DFT results

## BeMg3S2Se2 [R3m], -2.25% biaxial strain in the (10-10) plane
HSE results
computed smallest direct gap: 3.522 eV
hole mass (harmonic mean over directions): 0.634 m_e
energy relative to the unstrained cell: 3.173 meV/atom
mean in-plane stress, positive in tension: -0.601 GPa

## C3H6NSb [C2/c], at 3 GPa
r2SCAN+D3(BJ) results
computed smallest direct gap: 3.530 eV

## SnZrGe$_2$O$_8$ [P$\bar{4}$2m, no. 111]
DFT-LDA results
computed smallest direct gap: 1.139 eV

## InVO4 [I41/a], +4.5% shear strain between [100] and [001]
GGA-PBEsol results
computed smallest direct gap: 1.687 eV

## KNbO3 [P4mm], -1% biaxial strain in the (110) plane
GGA-PBEsol results
computed smallest direct gap: 2.332 eV

## C$_{20}$H$_{16}$ [P$\bar{1}$, no. 2]
HSE06+D3 results
computed smallest direct gap: 3.826 eV

## In$_2$GaBP$_4$ [I$\bar{4}$2m, no. 121]
AM05 results
computed smallest direct gap: 0.745 eV

## C$_7$H$_4$Cl$_2$O [P2$_1$, no. 4], +3% equibiaxial strain in (001)
HSE06+D3 results
computed smallest direct gap: 3.933 eV
hole mass (harmonic mean over directions): 3.283 m_e
energy relative to the unstrained cell: 0.540 meV/atom
mean in-plane stress, positive in tension: 0.438 GPa

## Mg$_2$AuAlTe$_4$ [I$\bar{4}$2m, no. 121]
HSE results
computed smallest direct gap: 2.058 eV
hole mass (harmonic mean over directions): 0.438 m_e

## K2SI3Br3 [Fmm2], +0.8% biaxial strain in the (001) plane
HSE results
computed smallest direct gap: 1.865 eV

## CaZn$_7$O$_8$ [P3m1, no. 156]
r²SCAN results
computed smallest direct gap: 1.532 eV

## ordered Cd$_{0.25}$Hg$_{0.75}$S [P$\bar{4}$3m, no. 215], under biaxial strain of +3% in the (110) plane, other dimensions fixed
r²SCAN results
remark: doubtful: the gap is so narrow that the bands may be crossed or inverted
computed smallest direct gap: 0.048 eV

## ordered Zr$_{0.5}$Hf$_{0.5}$S$_{1.75}$Se$_{0.25}$ [Cm, no. 8]
GGA-PBEsol results
computed smallest direct gap: 0.204 eV

## Sr$_2$Al$_2$O$_5$ [Immm, no. 71]
r2SCAN+rVV10 results
computed smallest direct gap: 2.687 eV

## Al$_4$SiO$_8$ [C2/m, no. 12]
TASK results
computed smallest direct gap: 7.259 eV
experimental value: Al4SiO8 (mullite, Pbam): band gap 7.7 eV (single crystal, 2:1-mullite)

## calcium sulfide (CaS) [P6$_3$/mmc, no. 194]
HSE results
computed smallest direct gap: 4.029 eV
experimental value: CaS (phase not stated): smallest direct gap 5.34 eV (2 K, at X)